Computed values

| crystal | space group | functional | remark | E_f [eV/atom] |
|---|---|---|---|---|
| HgCd3Se4 | R3m | DFT-PBEsol | - | -0.48 |
| Pb4Sr2Te5S | C2/m | r²SCAN+rVV10 | doubtful: it includes the strain energy of another functional's geometry | -1.04 |
| ZnCaP | C2/m | r²SCAN+rVV10 | - | -0.90 |
| BaSrSi | F-43m | vdW-DF2 | - | -0.37 |
| TiGe | P63/mmc | RPA@r²SCAN | - | -0.49 |
| Sc2Se3 | Pnma | r²SCAN+D3(BJ)-ATM | - | -1.86 |
| KLi2P | R3m | DFT-r2SCAN | - | -0.65 |
| MoHfS2Te2 | P-6m2 | DFT-HSE06 | doubtful: it includes the strain energy of another functional's geometry | -0.92 |
| Co10SiGe | C2/m | DFT-HSE06 | - | -0.25 |
| AlW6Ge | Pm-3 | DFT-HSE06 | - | 0.04 |
| Ba2Sb3AsBi2 | P1 | DFT-r2SCAN | - | -0.61 |
| RhMoZr2 | Fm-3m | mBEEF | - | -0.51 |
| RbTlAu2I4 | I222 | PBEsol+D3(BJ) | doubtful: it includes the strain energy of another functional's geometry | -0.66 |
| In2AgZr | P4/mmm | DFT-r2SCAN | - | -0.32 |
| Pt6TaSi4 | P-6m2 | PET-OMat-S (machine-learned potential) | - | -0.56 |
| PdZnIn4 | P4/mmm | DFT-r2SCAN | - | -0.26 |
| ZrSnHf2Se8 | P3m1 | r²SCAN+rVV10 | - | -1.28 |
| In5As4Sb | I-4m2 | optB88-vdW | doubtful: it includes the strain energy of another functional's geometry | -0.18 |
| CsSnI3 | I4/mcm | MACE-MPA-0 (machine-learned potential) | - | -1.11 |
| Ta3LiO8 | Cm | optB86b-vdW | doubtful: it includes the strain energy of another functional's geometry | -2.90 |
| Ca2SrNa3AsSb2 | Amm2 | DFT-r2SCAN | - | -1.00 |
| Ti4N5 | I4/m | DFT-HSE06 | - | -1.63 |
| In2ZnHf | P4/mmm | DFT-PBEsol | - | -0.18 |
| Ag2TlBSe4 | I-4 | DFT-r2SCAN | - | -0.19 |